Computed values

Calculations on ZnBeSe2 (I-42d) with B3LYP yield a calculated least direct gap of 3.72 eV, a calculated band gap with spin-orbit coupling of 3.57 eV, a density of 4.68 g/cm³ and an energy above competing phases of 16 meV/atom.
With HSE06, we obtain for Tl2Hg5Te8 (I-4m2) a calculated least direct gap of 0.29 eV and a calculated band gap with spin-orbit coupling of 0.00 eV.
With HSE06, we obtain for Rb2HgSnTe4 (I-42m) a calculated least direct gap of 1.58 eV and a calculated band gap with spin-orbit coupling of 0.99 eV.
With r²SCAN, we obtain for MgCdZn2Te4 (I-42m) a calculated least direct gap of 1.79 eV.
Calculations on Cu2HgSnTeSe3 (Cm) with HSE06 yield a calculated least direct gap of 0.28 eV and a calculated band gap with spin-orbit coupling of 0.18 eV.
Calculations on Cs3TiTe3 (C2/m) with HSE06 yield a calculated least direct gap of 1.87 eV.
With HSE06, we obtain for LiAlTiO4 (Imma) a calculated least direct gap of 4.34 eV.
With HSE06, we obtain for Cs2Te5 (C2/m) a calculated least direct gap of 1.32 eV and a calculated band gap with spin-orbit coupling of 1.03 eV.
With HSE06, we obtain for K2GeSe3 (P-1) a calculated least direct gap of 2.77 eV and a calculated band gap with spin-orbit coupling of 2.61 eV.
With HSE06, we obtain for Gd2B4O9 (P-1) a calculated least direct gap of 7.27 eV.
Calculations on Cs2CoO3 (Cmce) with HSE06 yield a calculated least direct gap of 3.09 eV.
Calculations on Ca2(O2)F2 (P-3m1) with HSE06 yield a calculated least direct gap of 5.55 eV.